First-principles data

Within a dielectric-dependent hybrid + SOC, NaSbO3/AgTaO3 on SrTiO3(001) is found to have a valence-band offset (NaSbO₃ minus AgTaO₃) of -1.32 eV, a computed band gap E_g of NaSbO₃ of 3.31 eV and a computed band gap E_g of AgTaO₃ of 3.28 eV.

the junction between In₀.₆₂₅Ga₀.₃₇₅As₀.₆₈₇₅P₀.₃₁₂₅ and In₀.₅Al₀.₅As₀.₃₇₅P₀.₆₂₅ on In₀.₅Al₀.₅As₀.₃₇₅P₀.₆₂₅(001) was studied in HSE06 + SOC, where its valence-band offset (In₀.₆₂₅Ga₀.₃₇₅As₀.₆₈₇₅P₀.₃₁₂₅ minus In₀.₅Al₀.₅As₀.₃₇₅P₀.₆₂₅) equals 0.497 eV and its computed band gap E_g of In₀.₆₂₅Ga₀.₃₇₅As₀.₆₈₇₅P₀.₃₁₂₅ equals 0.893 eV.

Within a dielectric-dependent hybrid + SOC, CaSnO3/PbTi0.25Ge0.75O3 on SrHf0.25Ti0.75O3(001) is found to have a valence-band offset (CaSnO₃ minus PbTi₀.₂₅Ge₀.₇₅O₃) of -1.78 eV, a computed band gap E_g of CaSnO₃ of 5.00 eV and a computed band gap E_g of PbTi₀.₂₅Ge₀.₇₅O₃ of 2.46 eV.

Within a dielectric-dependent hybrid + SOC, the junction between β-Al₀.₂₅In₀.₂₅Ga₁.₅O₃ and β-AlIn₀.₅Ga₀.₅O₃ on β-Al₀.₂₅In₀.₂₅Ga₁.₅O₃(2̄01) (remark: this method failed a lab check: barrier for holes) is found to have a valence-band offset (β-Al₀.₂₅In₀.₂₅Ga₁.₅O₃ minus β-AlIn₀.₅Ga₀.₅O₃) of -0.0632 eV.

the junction between GaN and InGaN (37.5% In) on In₀.₂₅Ga₀.₇₅N(101̄0) was studied in HSE06 + SOC (remark: this method failed a lab check: barrier for holes), where its valence-band offset (GaN minus In₀.₃₇₅Ga₀.₆₂₅N) equals -0.122 eV.

Within HSE06 + SOC, GaAs/ZnS0.5Te0.5 on GaAs(110) is found to have a valence-band offset (GaAs minus ZnS₀.₅Te₀.₅) of 0.458 eV, a computed band gap E_g of GaAs of 1.30 eV and a computed band gap E_g of ZnS₀.₅Te₀.₅ of 2.20 eV.

Within HSE06 + SOC, the junction between Ge and In₀.₁₈₇₅Al₀.₈₁₂₅As₀.₄₃₇₅P₀.₅₆₂₅ on GaAs(110) is found to have a valence-band offset (Ge minus In₀.₁₈₇₅Al₀.₈₁₂₅As₀.₄₃₇₅P₀.₅₆₂₅) of 1.34 eV, a computed band gap E_g of Ge of 0.711 eV and a computed band gap E_g of In₀.₁₈₇₅Al₀.₈₁₂₅As₀.₄₃₇₅P₀.₅₆₂₅ of 2.05 eV.

the junction between AlGaN (25% Al) and AlN on Al₀.₆₂₅Ga₀.₃₇₅N(0001) was studied in HSE06 + SOC (remark: this method failed a lab check: barrier for holes), where its valence-band offset (Al₀.₂₅Ga₀.₇₅N minus AlN) equals 0.488 eV.

Within a dielectric-dependent hybrid + SOC, the junction between β-Al₀.₂₅In₀.₅Ga₁.₂₅O₃ and β-AlIn₀.₂₅Ga₀.₇₅O₃ on β-Ga₂O₃(010) (remark: this method failed a lab check: barrier for holes) is found to have a valence-band offset (β-Al₀.₂₅In₀.₅Ga₁.₂₅O₃ minus β-AlIn₀.₂₅Ga₀.₇₅O₃) of 0.189 eV.

the junction between β-(Al₀.₁₂₅Ga₀.₈₇₅)₂O₃ and β-(Al₀.₇₅In₀.₂₅)₂O₃ on β-Al₀.₇₅In₀.₅Ga₀.₇₅O₃(001) was studied in a dielectric-dependent hybrid + SOC (remark: this method failed a lab check: barrier for holes), where its valence-band offset (β-(Al0.125Ga0.875)2O3 minus β-(Al0.75In0.25)2O3) equals 0.396 eV.

Ge/MgS0.5Se0.5 on GaAs(110) was studied in HSE06 + SOC, where its valence-band offset (Ge minus MgS₀.₅Se₀.₅) equals 2.68 eV, its computed band gap E_g of Ge equals 0.711 eV and its computed band gap E_g of MgS₀.₅Se₀.₅ equals 3.84 eV.

Within a dielectric-dependent hybrid + SOC, β-Al0.5In0.25Ga1.25O3/β-AlGaO3 on β-Ga2O3(−201) (remark: this method failed a lab check: barrier for holes) is found to have a valence-band offset (β-Al₀.₅In₀.₂₅Ga₁.₂₅O₃ minus β-AlGaO₃) of 0.349 eV.

Within a dielectric-dependent hybrid + SOC, β-Al0.25Ga1.75O3/β-AlIn0.5Ga0.5O3 on β-AlIn0.5Ga0.5O3(001) (remark: this method failed a lab check: barrier for holes) is found to have a valence-band offset (β-Al₀.₂₅Ga₁.₇₅O₃ minus β-AlIn₀.₅Ga₀.₅O₃) of 0.0447 eV.

the junction between β-(Al₀.₁₂₅Ga₀.₈₇₅)₂O₃ and β-(Al₀.₇₅Ga₀.₂₅)₂O₃ on β-Al₁.₂₅Ga₀.₇₅O₃(001) was studied in a dielectric-dependent hybrid + SOC (remark: this method failed a lab check: barrier for holes), where its valence-band offset (β-(Al0.125Ga0.875)2O3 minus β-(Al0.75Ga0.25)2O3) equals 0.253 eV.

the junction between KNbO₃ and PbTiO₃ on KNbO₃(001) was studied in a dielectric-dependent hybrid + SOC, where its valence-band offset (KNbO₃ minus PbTiO₃) equals -1.00 eV, its computed band gap E_g of KNbO₃ equals 2.89 eV and its computed band gap E_g of PbTiO₃ equals 2.36 eV.

the junction between PbZr₀.₅Ti₀.₅O₃ and CaHf₀.₅Sn₀.₅O₃ on YLuO₃(001) was studied in a dielectric-dependent hybrid + SOC, where its valence-band offset (PbZr₀.₅Ti₀.₅O₃ minus CaHf₀.₅Sn₀.₅O₃) equals 1.54 eV, its computed band gap E_g of PbZr₀.₅Ti₀.₅O₃ equals 3.16 eV and its computed band gap E_g of CaHf₀.₅Sn₀.₅O₃ equals 6.49 eV.

the junction between InGaN (31.25% In) and AlGaN (75% Al) on In₀.₀₆₂₅Ga₀.₉₃₇₅N(0001) was studied in HSE06 + SOC (remark: this method failed a lab check: barrier for holes), where its valence-band offset (In₀.₃₁₂₅Ga₀.₆₈₇₅N minus Al₀.₇₅Ga₀.₂₅N) equals 0.729 eV.

the junction between β-(Al₀.₁₂₅Ga₀.₈₇₅)₂O₃ and β-(Al₀.₆₂₅Ga₀.₃₇₅)₂O₃ on β-AlGaO₃(001) was studied in a dielectric-dependent hybrid + SOC (remark: this method failed a lab check: barrier for holes), where its valence-band offset (β-(Al0.125Ga0.875)2O3 minus β-(Al0.625Ga0.375)2O3) equals 0.183 eV.

the junction between β-Al₀.₅In₀.₂₅Ga₁.₂₅O₃ and β-Al₁.₂₅In₀.₂₅Ga₀.₅O₃ on β-Al₀.₇₅Ga₁.₂₅O₃(2̄01) was studied in a dielectric-dependent hybrid + SOC (remark: this method failed a lab check: barrier for holes), where its valence-band offset (β-Al₀.₅In₀.₂₅Ga₁.₂₅O₃ minus β-Al₁.₂₅In₀.₂₅Ga₀.₅O₃) equals 0.294 eV.

Within HSE06 + SOC, the junction between GaAs and ZnCdS (43.75% Zn) on GaAs(110) is found to have a valence-band offset (GaAs minus Zn₀.₄₃₇₅Cd₀.₅₆₂₅S) of 1.52 eV, a computed band gap E_g of GaAs of 1.30 eV and a computed band gap E_g of Zn₀.₄₃₇₅Cd₀.₅₆₂₅S of 2.50 eV.

Within HSE06 + SOC, the junction between GaAs and Zn₀.₇₅Cd₀.₂₅S₀.₄₃₇₅Se₀.₅₆₂₅ on GaAs(110) is found to have a valence-band offset (GaAs minus Zn₀.₇₅Cd₀.₂₅S₀.₄₃₇₅Se₀.₅₆₂₅) of 1.13 eV, a computed band gap E_g of GaAs of 1.30 eV and a computed band gap E_g of Zn₀.₇₅Cd₀.₂₅S₀.₄₃₇₅Se₀.₅₆₂₅ of 2.31 eV.

Within a dielectric-dependent hybrid + SOC, the junction between K₀.₅Na₀.₅SbO₃ and PbTiO₃ on GdScO₃(001) is found to have a valence-band offset (K₀.₅Na₀.₅SbO₃ minus PbTiO₃) of -1.65 eV, a computed band gap E_g of K₀.₅Na₀.₅SbO₃ of 2.19 eV and a computed band gap E_g of PbTiO₃ of 2.42 eV.

Within HSE06 + SOC, the junction between In₀.₇₅Ga₀.₂₅As₀.₅₆₂₅P₀.₄₃₇₅ and In₀.₃₁₂₅Al₀.₆₈₇₅As₀.₈₇₅P₀.₁₂₅ on InP(001) is found to have a valence-band offset (In₀.₇₅Ga₀.₂₅As₀.₅₆₂₅P₀.₄₃₇₅ minus In₀.₃₁₂₅Al₀.₆₈₇₅As₀.₈₇₅P₀.₁₂₅) of 0.141 eV and a computed band gap E_g of In₀.₇₅Ga₀.₂₅As₀.₅₆₂₅P₀.₄₃₇₅ of 0.894 eV.

Within a dielectric-dependent hybrid + SOC, the junction between β-(Al₀.₁₂₅Ga₀.₈₇₅)₂O₃ and β-Al₀.₇₅In₀.₂₅GaO₃ on β-Ga₂O₃(010) (remark: this method failed a lab check: barrier for holes) is found to have a valence-band offset (β-(Al0.125Ga0.875)2O3 minus β-Al0.75In0.25GaO3) of 0.0460 eV.

Within a dielectric-dependent hybrid + SOC, β-Al0.5Ga1.5O3/β-Al1.5In0.25Ga0.25O3 on β-Al1.25In0.5Ga0.25O3(−201) (remark: this method failed a lab check: barrier for holes) is found to have a valence-band offset (β-Al₀.₅Ga₁.₅O₃ minus β-Al₁.₅In₀.₂₅Ga₀.₂₅O₃) of 0.202 eV.

the junction between La₀.₅Bi₀.₅LuO₃ and KTa₀.₅Sb₀.₅O₃ on SrZr₀.₅Sn₀.₅O₃(001) was studied in a dielectric-dependent hybrid + SOC, where its valence-band offset (La₀.₅Bi₀.₅LuO₃ minus KTa₀.₅Sb₀.₅O₃) equals 1.05 eV, its computed band gap E_g of La₀.₅Bi₀.₅LuO₃ equals 3.90 eV and its computed band gap E_g of KTa₀.₅Sb₀.₅O₃ equals 4.33 eV.

Within a dielectric-dependent hybrid + SOC, the junction between β-(In₀.₁₂₅Ga₀.₈₇₅)₂O₃ and β-AlGaO₃ on β-Ga₂O₃(010) (remark: this method failed a lab check: barrier for holes) is found to have a valence-band offset (β-(In0.125Ga0.875)2O3 minus β-AlGaO3) of -0.0173 eV.

Within a dielectric-dependent hybrid + SOC, the junction between NaNbO₃ and NaSbO₃ on Ba₀.₅Sr₀.₅TiO₃(001) is found to have a valence-band offset (NaNbO₃ minus NaSbO₃) of 0.565 eV, a computed band gap E_g of NaNbO₃ of 3.30 eV and a computed band gap E_g of NaSbO₃ of 2.95 eV.

the junction between Si₀.₀₃₁₂₅Ge₀.₈₇₅Sn₀.₀₉₃₇₅ and Si on Si₀.₇₁₈₇₅Ge₀.₂₈₁₂₅(110) was studied in HSE06 + SOC, where its valence-band offset (Si₀.₀₃₁₂₅Ge₀.₈₇₅Sn₀.₀₉₃₇₅ minus Si) equals 1.08 eV and its computed band gap E_g of Si equals 1.04 eV.

Within HSE06 + SOC, MgSe/In0.4375Al0.5625P on In0.3125Ga0.6875As(110) is found to have a valence-band offset (MgSe minus In₀.₄₃₇₅Al₀.₅₆₂₅P) of -1.25 eV, a computed band gap E_g of MgSe of 3.50 eV and a computed band gap E_g of In₀.₄₃₇₅Al₀.₅₆₂₅P of 2.06 eV.

Within HSE06 + SOC, the junction between GaN and AlGaN (25% Al) on GaN(0001) (remark: this method failed a lab check: barrier for holes) is found to have a valence-band offset (GaN minus Al₀.₂₅Ga₀.₇₅N) of 0.182 eV.

Within HSE06 + SOC, the junction between Ge and In₀.₀₆₂₅Ga₀.₉₃₇₅P₀.₃₁₂₅Sb₀.₆₈₇₅ on In₀.₇₅Al₀.₂₅P(110) is found to have a valence-band offset (Ge minus In₀.₀₆₂₅Ga₀.₉₃₇₅P₀.₃₁₂₅Sb₀.₆₈₇₅) of 0.0548 eV, a computed band gap E_g of Ge of 0.250 eV and a computed band gap E_g of In₀.₀₆₂₅Ga₀.₉₃₇₅P₀.₃₁₂₅Sb₀.₆₈₇₅ of 0.771 eV.